Q: What does r²SCAN give for Sc3In2Te6 (C2/m)?
A: The lattice parameter along the a axis is 7.274 Å, the lattice parameter b is 12.60 Å and the c is 7.958 Å.

Task: estimate the HSE06 result for the (010) surface plane of BaLaCuS3 (P2_1/m) (4.1 Å film).
Answer: conduction band minimum below the vacuum level 2.19 eV

Task: estimate the HISS result for CrGe (chromium monogermanide) (P6/mmm).
Answer: theoretical bandgap 0.00 eV

Q: What does r²SCAN+SOC give for the point defect v_{Ti}^{0} (site 4 of 4) in ZrTi4VN6 (P1) (36-atom cell, from the pure elements) (remark: doubtful: it includes the strain energy of another functional's geometry)?
A: The defect formation energy is 2.43 eV.